Computed values

## molybdenum diphosphide (space group #12)
r²SCAN+SOC results
formation energy per atom: -0.52 eV/atom

## BiSbAlS4Br (space group #8), -2.4% biaxial strain in (001), no Poisson relaxation
r²SCAN+D3(BJ) results
E_strained − E_unstrained: 10.62 meV/atom
⟨σ_∥⟩ (tension positive): -3.220 GPa

## BeCdZn2Te4 (space group #160)
r2SCAN results
remark: without LO-TO splitting
highest-frequency Γ mode without LO–TO splitting: 465 cm⁻¹

## Cu4SnP10 (space group R3m)
r2SCAN results
computed band-gap energy: 0.59 eV

## germylrubidium (space group #160), at the lattice parameters of CsGeH3
PET-OMAD-S (machine-learned potential) results
softest optical mode frequency at q = 0 (negative if unstable): 44.99 cm⁻¹

## chalcopyrite zinc silicon nitride
HSE06 results
computed band-gap energy: 4.60 eV

## Cs2Ga2As2O (space group #12)
LDA results
formation energy per atom: -0.93 eV/atom

## La2TiNbGe2 (space group #115)
LDA results
near-Fermi-level density of states (DOS, window half-width ≈ 0.2 eV): 1.036 states/eV per atom

## CsBaBr3 (space group #140)
PBEsol results
remark: without LO-TO splitting
highest-frequency Γ mode without LO–TO splitting: 145 cm⁻¹

## K5H4Br (space group Immm)
r2SCAN results
formation energy per atom: -0.61 eV/atom

## WMo2C3 (space group #8)
r²SCAN+SOC results
formation energy per atom: -0.21 eV/atom

## WZr2S3Se3 (space group #156)
PBEsol results
remark: doubtful: it includes the strain energy of another functional's geometry
formation energy per atom: -1.10 eV/atom

## epsilon-tantalum nitride (space group #189)
SOGGA results
near-Fermi-level density of states (DOS, window half-width ≈ 0.2 eV): 0.096 states/eV per atom

## MnNbAl (space group P63/mmc), on the lattice of TiNbAl
PBEsol+SOC results
remark: doubtful
near-Fermi-level density of states (DOS, window half-width ≈ 0.2 eV): 0.761 states/eV per atom

## Sr2AuCoSi2 (space group P-4m2)
PBEsol results
remark: not the ground state
net magnetization: 0.16 Bohr magnetons per atom

## In3Ga2N4As (space group R3m), +2.25% uniaxial strain along [0001]
HISS results
volume per atom: 15.7 Å³/atom

## NiGaP (space group F-43m)
PBEsol+DMFT results
maximum PM-phase persistent d-shell moment: 0.025 μ_B
instantaneous d-shell moment (maximum over sites): 0.980 μ_B
m*/m_band: 1.112

## YScSe2 (space group P4/mmm)
HSE06 results
incompressibility: 86 GPa

## Al4S2Te3Se (space group #1)
evGW@r²SCAN results
computed band-gap energy: 3.87 eV

## RhPd5 (space group #123), -3% biaxial strain in (100), no Poisson relaxation
TM results
near-Fermi-level density of states (DOS, window half-width ≈ 0.2 eV): 1.832 states/eV per atom
E_strained − E_unstrained: 43.77 meV/atom
⟨σ_∥⟩ (tension positive): -17.23 GPa

## AuAs (space group I4/mmm)
PBEsol results
volume per atom: 19.2 Å³/atom

## Mo4B2SnGe (space group #187)
PBEsol results
C33: 323.0 GPa
C44: 123.8 GPa
VRH Poisson's ratio: 0.295
v_L (polycrystal): 6.166 km s⁻¹
speed of sound (shear waves, polycrystal): 3.325 km s⁻¹
θ_D from elastic constants: 458.3 K

## PtZnSi (space group #216)
SG4 results
near-Fermi-level density of states (DOS, window half-width ≈ 0.2 eV): 0.383 states/eV per atom
avg. Fermi velocity v_F: 10.21 10⁵ m/s
Voigt–Reuss–Hill shear modulus: 12.33 GPa
Young's modulus (Voigt–Reuss–Hill average): 36.05 GPa
C11: 168.9 GPa
C12: 150.6 GPa

## Ti2TaNb3 (space group #156)
PBEsol results
incompressibility: 162 GPa